Formula & Case & Theory & Remark & Result \\
\hline
dissociation of adsorbed SiHOC(CH$_3$)(CHC(CH$_3$)(O)) into acac* and SiH* on Mo(321) & acac: acetylacetonate & RPBE//rev-vdW-DF2 & no saddle, as the path falls straight to the products; the top lies below the separated reactants or products & energy of the proposed path's top above the adsorbed reactant -0.02 eV \\
reaction Al(C2H5)(Cp)* → Al(Cp)* + C2H5* on Al-terminated Al3Ta(110) & - & r2SCAN+rVV10//rev-vdW-DF2 & the same calculation in rev-vdW-DF2 missed its lab check; no saddle was found on the path; the top lies below the separated reactants or products & energy of the proposed path's top above the adsorbed reactant 0.18 eV \\
F atom transfer from adsorbed SiFI to the Si-terminated (112) surface of tetragonal MoSi$_2$, leaving SiI* & - & optB88-vdW//rev-vdW-DF2 & the same calculation in rev-vdW-DF2 missed its lab check; the surface itself rearranges; no saddle was found on the path & energy of the proposed path's top above the adsorbed reactant 0.77 eV \\
reaction AlH3(N(CH3)3)* → AlH3* + N(CH3)3* on Ru(0001) precovered with 13.8 Al per nm² & periodic surface cell of 1.02 square nanometres & optB88-vdW//rev-vdW-DF2 & the same calculation in rev-vdW-DF2 missed its lab check on clean surfaces' barriers; an adsorbed state may be short-lived; the surface itself rearranges; no saddle, as the path falls straight to the products & energy of the proposed path's top above the adsorbed reactant 0.13 eV \\
dissociation of adsorbed CF$_2$O into adsorbed CFO and F on Rh(111) & - & rev-vdW-DF2 & this method missed its lab check; no saddle was found on the path & energy of the proposed path's top above the adsorbed reactant 0.12 eV; energy of the proposed path's top relative to the gas-phase reactant -0.45 eV \\
the reaction SiC(CH3)(NCH3)2* → Me-amd* + Si* on Ir(111) & Me-amd: N,N'-dimethylacetamidinate & r2SCAN+rVV10//rev-vdW-DF2 & the same calculation in rev-vdW-DF2 missed its lab check; no saddle was found on the path & energy of the proposed path's top above the adsorbed reactant 0.00 eV \\